First-principles data

[r2SCAN, with independent particles] Fe2Co3Al (Cmmm): film extinction coefficient at 248 nm = 2.07, refractive index n of the film at 248 nm = 1.41